Zr-Ag compound ZrAg4, (001)-oriented film, about 14 Å thick ({110} on the underlying cubic axes), with Cd for the outermost Ag by DFT (PBEsol) -> density of states within about 0.2 eV of the Fermi energy 0.653 states/eV per atom
MgZn2Al2 [I4/mmm], (100) surface, 5.8 Å film by HSEsol (remark: doubtful) -> density of states within about 0.2 eV of the Fermi energy 0.389 states/eV per atom
vanadium hafnium tantalum carbide (VHf2TaC4) [R-3m], (11-20) surface, 7.9 Å film by DFT (LDA) -> density of states within about 0.2 eV of the Fermi energy 0.301 states/eV per atom
Sc2TiB6 [P6/mmm] by r2SCAN+D3(BJ)-ATM -> density of states within about 0.2 eV of the Fermi energy 0.255 states/eV per atom
Co2PtNi8 [C2/m], (001) surface, 16.1 Å film by vdW-DF-C09 -> density of states within about 0.2 eV of the Fermi energy 1.273 states/eV per atom, near-EF spin polarization -74.07 %, largest atomic spin magnetic moment 1.966 μB
NpAu2Si2 [I4/mmm], (100) surface, 8.3 Å film by DFT (PBEsol) -> density of states within about 0.2 eV of the Fermi energy 1.585 states/eV per atom, near-EF spin polarization 79.71 %, largest atomic spin magnetic moment 4.006 μB
TiTa [Cmmm], (010) surface, 8.0 Å film by hybrid DFT (HSE06) -> density of states within about 0.2 eV of the Fermi energy 1.028 states/eV per atom
V-Ga-Al compound V5GaAl2 [I4/mmm], (100) surface, 3.7 Å film by BEEF-vdW -> density of states within about 0.2 eV of the Fermi energy 1.286 states/eV per atom
TaPtSe5 [Cmcm], sheet, 2 layers by DFT (LDA) -> density of states within about 0.2 eV of the Fermi energy 0.247 states/eV per atom
Nb-Rh-Zn compound NbRh2Zn [I4/mmm], (100) surface, 8.1 Å film by MVS -> density of states within about 0.2 eV of the Fermi energy 0.823 states/eV per atom
Mg-La-Au-Zn compound MgLaAu2Zn2 [P-3m1], (11-20) surface, 4.5 Å film by DFT (PBEsol) -> density of states within about 0.2 eV of the Fermi energy 0.744 states/eV per atom
nickel aluminum germanide (NiAlGe) [F-43m] by hybrid DFT (HSE06) -> density of states within about 0.2 eV of the Fermi energy 0.270 states/eV per atom, mean Fermi speed 11.19 10⁵ m/s
MgSc5Zn4 [P4/mmm] by vdW-DF-cx -> density of states within about 0.2 eV of the Fermi energy 1.002 states/eV per atom
Ca-Zn-Al compound CaZn2Al2 [P4/nmm], (110) surface, 8.3 Å film by OFR2 (remark: doubtful) -> density of states within about 0.2 eV of the Fermi energy 0.465 states/eV per atom
Hf2CoAu [P21/m], (001) surface, 12.2 Å film by DFT (LDA) -> density of states within about 0.2 eV of the Fermi energy 0.606 states/eV per atom
Pd3Ni [I4/mmm], (100) surface, 5.7 Å film by DFT (PBEsol) -> density of states within about 0.2 eV of the Fermi energy 1.678 states/eV per atom, near-EF spin polarization -59.43 %, largest atomic spin magnetic moment 0.992 μB